DFT results

formula & symmetry & method & remark & unit-cell parameter b [angstrom] & cell parameter along the c axis [angstrom] \\
\hline
orthorhombic InLa$_6$Pb$_3$ & #25 & DFT-PBEsol & doubtful & 8.777 & 7.357 \\